Computed values

Crystal  Space group  Case  Functional  Remark  Result
hydroxylated α-cristobalite SiO2(101) with 4.9 single silanols per nm²  -  reaction Y-O-H* + Hf(NMe2)4 → Y-O-Hf(NMe2)3* + HNMe2 (next cycle's ligand exchange; following O-H* + YCp3 → O-Y(C5H5)2* + CpH and then O-Y(C5H5)2* + H2O → O-Y(C5H5)(OH)* + CpH and then O-Y(C5H5)(OH)* + H2O → O-Y(OH)2* + CpH; the grafted Y is bonded to three O and one OH of the surface), surface cell area 1.63 nm²  HSE06-D3(BJ)//r²SCAN+rVV10  not checked against measurements; a surface group had already gained or lost an atom, unlike in the equation; the reference surface relaxed to a lower form; the starting fragment isn't quite the equation's  adsorption energy before reaction (negative if bound) -1.67 eV; energy of the adsorbed products relative to the separated reactants, before desorption -2.34 eV
ZrO2 (polar orthorhombic Pca2₁) doped with Gd on 6.25% of the cation sublattice and charge-balanced by vacancies on 1.56% of O sites  -  (111) thin film under +1% epitaxial strain, equal biaxial, one Zr30Gd2O63 SQS supercell, single-domain, Cartesian 1 along the longest lattice vector of the polar cell, 3 along +P with fluorite as the zero of polarization  r2SCAN  not checked against measurements  piezoelectric coefficient e33 -0.74 C m⁻²; piezoelectric coefficient e31 -1.50 C m⁻²; piezoelectric coefficient e32 -1.67 C m⁻²; piezoelectric coefficient e15 -0.13 C m⁻²; piezoelectric coefficient e24 0.85 C m⁻²
single Sn atom on unsupported 1H-phase MoS2 monolayer with a Mo vacancy and three of the S atoms bonded to it also missing, cut from the upper face  -  initial adsorption site, atom arriving from below  r²SCAN+rVV10  this method missed its lab check  h above the central plane of the sheet -2.70 Å
transfer of one hydrogen atom from adsorbed MoO(OH)N to the Mo/N-terminated β-Mo2N(001) surface to leave adsorbed MoO2N  -  -  r²SCAN+rVV10//rev-vdW-DF2  the same calculation in rev-vdW-DF2 missed its lab check  Ea from the adsorbed reactant 1.18 eV
amorphous HfO2 with 6.7 OH groups/nm²  -  intact adsorbed ZrCl4, at a coverage of 0.84/nm²  r²SCAN on r²SCAN+rVV10 geometries  one small patch, and a learned potential made the glass; a bond of the surface opens  adsorbate-induced VL shift vs. the surface before adsorption 1.23 eV
breakdown of SiCl2SiCl3 already adsorbed on Co/Si-terminated CoSi2(110) into SiCl3* and SiCl2*  -  -  rev-vdW-DF2  -  Si–Si separation in the transition state of the bond undergoing scission 2.81 Å; TS imaginary mode frequency with a frozen slab (absolute value) 77 cm⁻¹; net atomic Bader charges summed over the adsorbate in the transition state -0.28 e; ΔZPE‡ (forward) -0.03 eV
the reaction Ir(cyclo[CCH2CH2CHCHCH2CH2CH])* → Ir* + cyclo[CCH2CH2CHCHCH2CH2CH]* on Ir(211)  -  -  rev-vdW-DF2  a much lower path may exist  transition-state Ir–C bond length for the bond being broken 2.33 Å; TS imaginary mode frequency with a frozen slab (absolute value) 38 cm⁻¹; net atomic Bader charges summed over the adsorbate in the transition state -0.13 e; ΔZPE‡ (forward) -0.09 eV
α-Al2O3  R-3c  oxygen-site phosphorus, total magnetic moment 0 μB for q = +7 and 1 μB for q = +6  HISS  it has rearranged away from the named sites; one charge is never the lowest (negative U); the same atoms are lower as another defect; an unsure charge correction; such barriers missed their lab check, and real ones can be far lower  Marcus barrier for electron capture in charge state +7 1.60 eV; hole capture barrier Eb (classical, CCD, initial charge state q = +6) 0.57 eV; hole capture barrier from Marcus theory (initial charge state +6) 0.68 eV
(0001) slab in vacuum with 2 cation layers cleaved from bulk wurtzite GaN (space group P6_3mc)  -  2 by 2 cell, the positive face taking up 3 F⁻ and the negative face the same number of H⁺ for every 35 Å²  LDA on r²SCAN+rVV10 geometries  not checked against measurements; rough, as the bare film leaves this phase  energy of reaction of the pristine film with HF, per charge pair formed on its faces (negative if exothermic) -1.888 eV
N on O's site in amorphous In-Ga-Zn oxide (In:Ga:Zn = 1:1:2)  -  at an O site originally bonded to Ga at 1.90 Å, Zn at 2.08 Å, In at 2.09 Å, Zn at 2.25 Å  r2SCAN  a learned potential made the glass; not checked against measurements, and a related check on crystals missed; one site in one model  ΔE_rxn of O vacancy filling (½N2 reference, charge 0 → -1, EF = EC, negative when favored) 0.13 eV; ΔE_rxn of O vacancy filling (½N2 reference, charge +2 → -1, EF = EC, negative when favored) 0.37 eV
gaseous Mo(C4H6)(CO)3⁻  -  doublet, anion of: (butadiene)tricarbonylmolybdenum  ωB97X-D3(BJ)  -  minimum Hirshfeld spin population of an individual coordinated CO -0.01; highest Hirshfeld spin population among the CO ligands 0.20
gaseous InHBr  -  name: bromohydridoindium  ωB97X-D3(BJ)  -  harmonic frequency 1 of 3 (lowest to highest) 252 cm⁻¹; harmonic frequency 2 of 3 (lowest to highest) 429 cm⁻¹; harmonic frequency 3 of 3 (lowest to highest) 1629 cm⁻¹
amorphous InGaZnO4 with 6.9 OH/nm²  -  reaction HfCl4 → HfCl3* + Cl* at a full inhibitor layer of (dimethylamino)trimethylsilane (bound by SiMe3(NMe2) + H* → SiC3H9* + C2H7N; 3.4 per nm²), less one molecule per cell,, surface cell area 1.16 nm², p = 10 Pa  transition-state theory on ωB97M-V//r²SCAN+rVV10  not checked against measurements; from a constrained structure, not a true saddle; one patch of a glass that a learned potential made; the product can fall back, so it assumes a further step that takes 1 s; the slab has a lower form; the top may be a constrained point on the way into the layer; with estimated vibrations  log10 of the net rate per site in s⁻¹ at 150 °C, ignoring competing reactions 4.0; log10 of the net rate per site in s⁻¹ at 250 °C, ignoring competing reactions 3.5; log10 of the net rate per site in s⁻¹ at 350 °C, ignoring competing reactions 2.6
elementary step cyclo[C(CH2CH3)CH2CH2CH2CH]* → cyclo[C(CH2CH3)CH2CH2CHCH]* + H* on the Al/Ni-terminated NiAl(110) surface  -  -  optB88-vdW//rev-vdW-DF2  the same calculation in rev-vdW-DF2 missed its lab check  Ea from the adsorbed reactant 1.24 eV; energy of the activated complex relative to the reactant in the gas phase 0.43 eV
gas-phase reaction MoBr4 + H2 → MoHBr3 + HBr  -  -  transition-state theory on ωB97M-V  not checked against measurements; oxidative addition wasn't searched  log10 of the pseudo-first-order rate constant in s⁻¹ at 100 Pa of co-reactant and 200 °C -8.6; log10 of the pseudo-first-order rate constant in s⁻¹ at 100 Pa of co-reactant and 300 °C -6.2; log10 of the pseudo-first-order rate constant in s⁻¹ at 100 Pa of co-reactant and 400 °C -4.5
Co(0001) with 1.2 Cl per nm² on its terrace  -  etch step *CoCl + *Cl → CoCl2(g) (the Co is an adatom, and takes Cl from the terrace), 0.84 nm² cell  RPBE//r²SCAN+rVV10  not checked against measurements; the open-shell product is less sure  reaction energy to the separated products 2.14 eV; desorption energy of the volatile product 1.91 eV